| Formula | Space group | Functional | Result |
|---|---|---|---|
| NiCa2As2 | C2/m | DFT (r2SCAN) | volume-normalised absorption cross-section of a small spherical particle in water over 400–700 nm 18 μm²/μm³; volume-normalised absorption cross-section of a small spherical particle in water over 700–1350 nm 7.1 μm²/μm³ |
| FeY3 | Pnma | DFT (r2SCAN) | atomic volume 27.4 Å3/atom |
| Al5CrLa | P4/mmm | DFT (r2SCAN) | largest magnetic moment from the spin density integrated over an atomic sphere 2.92 μB |
| V5W4Rh | P4/mmm | DFT (r2SCAN) | 11 component of the elastic stiffness tensor in Voigt notation 395 GPa; 12 component of the elastic stiffness tensor in Voigt notation 209 GPa; 13 component of the elastic stiffness tensor in Voigt notation 174 GPa; 33 component of the elastic stiffness tensor in Voigt notation 413 GPa; 44 component of the elastic stiffness tensor in Voigt notation 53.7 GPa; 66 component of the elastic stiffness tensor in Voigt notation 62.3 GPa |